Computed values

rhombohedral ordered Mg0.6Zn0.4O (space group R-3m) by PET-OMAD-S (machine-learned potential) → lowest zone-centre optic mode frequency (negative when imaginary) 95.77 cm⁻¹, lattice thermal conductivity (κxx + κyy + κzz)/3 at 300 K 8.527 W/m·K, phonon thermal conductivity perpendicular to the c-axis at 300 K 9.877 W/m·K, lattice contribution to the c-axis thermal conductivity at 300 K 5.828 W/m·K, average lattice thermal conductivity of the isotopically pure crystal at 300 K 8.733 W/m·K
rhombohedral MgBi2HfO6 (space group R3), +3% [11-20]/[0001] shear strain by PBEsol → ΔE vs. the undeformed cell 1.709 meV/atom, τ 1.359 GPa
tetragonal Cd2OTe (space group I-42d) by PBEsol → density of electronic states g(E) within roughly 0.2 eV on either side of the Fermi level 0.134 states/eV per atom
tetragonal PbB2S4 (space group I422) by PBEsol → isotropic shear modulus μ (Hill approximation) 28.11 GPa, aggregate Young's modulus Y (VRH) 71.55 GPa, elastic stiffness constant C11 80.10 GPa, elastic stiffness constant C12 34.42 GPa, elastic stiffness constant C13 24.62 GPa, elastic stiffness constant C33 159.3 GPa